Simulation summary

[r2SCAN] Ta₄BS₅ (space group C2/m, no. 12): modulus of rigidity (G) = 66 GPa, Young's modulus (Y) = 159 GPa
[r2SCAN] Nd₅Ni₆In₁₁ intermetallic (space group Cmmm, no. 65): modulus of rigidity (G) = 44 GPa, Young's modulus (Y) = 113 GPa
[r2SCAN] Nb₇IrGa₂₄ intermetallic (space group P4/mmm, no. 123): modulus of rigidity (G) = 77 GPa, Young's modulus (Y) = 195 GPa
[r2SCAN] holmium rhodium silicide HoRh₄Si₂ (space group Pnma, no. 62): modulus of rigidity (G) = 76 GPa, Young's modulus (Y) = 203 GPa
[r2SCAN] magnesium orthogermanate (Mg₂GeO₄) (space group Fd3̄m, no. 227): modulus of rigidity (G) = 109 GPa, Young's modulus (Y) = 272 GPa [observed: shear modulus 110 GPa (spinel, single crystal, 298 K)]
[r²SCAN+rVV10] indium aluminum nitride In₂AlN₃ (space group I4̄m2, no. 119): modulus of rigidity (G) = 71 GPa, Young's modulus (Y) = 187 GPa
[r2SCAN] BaPtCuAl₅ intermetallic (space group Imm2, no. 44): modulus of rigidity (G) = 56 GPa, Young's modulus (Y) = 136 GPa
[r²SCAN+rVV10] BiVSb14Te24 (space group Cm): modulus of rigidity (G) = 19 GPa, Young's modulus (Y) = 46 GPa
[r2SCAN] Sm₂Co₁₅Ga₂ intermetallic (space group R3̄m, no. 166): modulus of rigidity (G) = 57 GPa, Young's modulus (Y) = 153 GPa
[r²SCAN+rVV10] Sc5AsSe4 (space group Immm): modulus of rigidity (G) = 51 GPa, Young's modulus (Y) = 129 GPa
[r2SCAN] IrSiTe (space group Pbca, no. 61): modulus of rigidity (G) = 99 GPa, Young's modulus (Y) = 243 GPa
[r2SCAN] Ruddlesden-Popper Mn₂Gd₂BaO₇ (space group P4₂/mnm, no. 136): modulus of rigidity (G) = 75 GPa, Young's modulus (Y) = 193 GPa
[PBEsol] Ti4FeSb2 (space group I4/mcm): modulus of rigidity (G) = 59 GPa, Young's modulus (Y) = 148 GPa
[r2SCAN] Mg6Al7 (space group R-3m): modulus of rigidity (G) = 26 GPa, Young's modulus (Y) = 68 GPa
[r2SCAN] MgSb₄O₈ (space group P1, no. 1): modulus of rigidity (G) = 15 GPa, Young's modulus (Y) = 38 GPa
[r2SCAN] La4Ga2Sn5 (space group P2/m): modulus of rigidity (G) = 41 GPa, Young's modulus (Y) = 100 GPa